| Crystal | System | Theory | Remark | Bond distance of the new Ru-O bond in the final state [Å] | Bond distance of the new O-Si bond in the final state [Å] |
|---|---|---|---|---|---|
| low-cristobalite SiO₂(101) carrying 4.9 surface-bound OCH₃ species per nm² | reaction RuO4 → RuO4* (with its Ru=O added across a bond of the surface's Si, which opens), surface cell area 1.63 nm² | r²SCAN+rVV10 | the product is barely a minimum | 1.99 | 1.67 |